{"compound": "Hf2AlO", "space_group": "P63/mmc", "method": "mBEEF", "remark": "doubtful: it includes the strain energy of another functional's geometry", "E_f [eV/atom]": -1.4}
{"compound": "tetragonal Sb3Se2", "space_group": "No. 139", "method": "rVV10", "E_f [eV/atom]": 0.2}